Calculated properties

[TASK] interstitial H near the SiO2/4H-SiC interfaces on both polar faces (model 3), d = 4.9 Å into 4H-SiC, interface 1, 4H-SiC (0001) (Si face)/SiO2, q = +1: bonded to 1 C + 1 Si, q = -1: bonded to 3 Si (remark: one site in one model; the same calculation in HSE06 missed its lab check): transition level above valence band of 4H-SiC (+1/-1) = 1.53 eV